optB86b-vdW run on 6-layer stack of MoS2 in AbA CaC AbA CaC AbA BcB stacking, sites lettered from the bottom, anions in capitals (remark: not checked against measurements) finished: E_VBM − E_vac (top side) = -5.567 eV, conduction band edge with respect to the vacuum level above the slab = -4.612 eV
LDA run on stack of two MoSSe monolayers with opposing dipoles (S-Mo-Se/Se-Mo-S) in the AbA BcB arrangement, at -4% biaxial strain, sites lettered from the bottom, anions in capitals (remark: not checked against measurements) finished: E_VBM − E_vac (top side) = -6.117 eV, conduction band edge with respect to the vacuum level above the slab = -4.884 eV